Computed values

We ran RPBE//rev-vdW-DF2 on the reaction Al(N(CH3)2)(Me-amd)* → Al(N(CH3)2)* + Me-amd* on Al/Cu-terminated θ-CuAl2(101) (Me-amd: N,N'-dimethylacetamidinate) (remark: the saddle has no imaginary mode on a rigid slab) and found that its energy barrier for the surface reaction from the adsorbed initial state is 1.36 eV.

We ran RPBE//rev-vdW-DF2 on the reaction Ti(CH3NCH2)(N(CH3)2)Cl2* → Ti(N(CH3)2)Cl2* + CH3NCH2* on Si-terminated C49-TiSi2(021) (axes a < c < b) and found that its energy barrier for the surface reaction from the adsorbed initial state is 0.47 eV.